When Al0.75Sc0.25N:Ga (8.33 cat%), layered hexagonal structure with the layers fixed flat (epitaxially strained to the (0001) plane of the wurtzite phase at -3% biaxial strain, single Al32Sc12Ga4N48 SQS) is calculated with r²SCAN+rVV10, the volume per cation site is 19.98 Å³, the c/a ratio is 1.510 and the mean in-plane stress (positive if tensile) is -49.1 GPa.
We ran r²SCAN+rVV10 on ZrO2 in the tetragonal P42/nmc phase (on a (001) polar-phase template at +1% epitaxial strain, each phase in its own minimum-energy orientation) and found that its volume per cation site is 34.40 Å³ and its mean in-plane stress (positive if tensile) is 4.9 GPa.